Calculated properties

pristine TiN (100) facet, O atom (in ClMoO2; bonded to Mo, and to Ti of the surface; one of 2 alike) of the adsorbed product of the step MoO2Cl2 → MoO2Cl* + Cl*, adsorbate coverage of 0.86 per nm²
functional: RPBE ΔSCF on r²SCAN+rVV10 geometries
remark: not checked against measurements; the product may have lower forms
BE(O 1s) + Φ(adsorbate-free surface) − BE(O 1s, O bonded to Mo in MoO$_{2}$Cl$_{2}$ gas): -5.59 eV

amorphous SiOCN (hydrogen content 11 at.%, cell composition Si$_{40}$O$_{40}$N$_{18}$C$_{10}$H$_{14}$), reaction Si-O + NH3 → Si-NH2 + H-O of one molecule with one Si-O bond, for one representative 1.62 Å Si–O bond, attacked Si coordinated by 3 O and 1 N, leaving O by 2 Si, Si–O–Si angle 120°
functional: transition-state theory on r²SCAN+rVV10
remark: not checked against measurements; the glass is a bond-switching model; may be several orders of magnitude too high; the attacked bond doesn't fully break; no tunnelling or back reaction
log10 of the reaction rate constant k in s⁻¹ at 25 °C, starting from the molecular precursor state beside the bond: -40.4
lg r at 25 °C (reaction frequency r per bond in s⁻¹, gas uptake equilibrated at 1 bar): -40.4